Computed values

Formula & Space group & Functional & States at the Fermi level [per eV per atom] \\
\hline
Sr$_2$Si & P6$_3$/mmc & DFT (r2SCAN) & 0.043 \\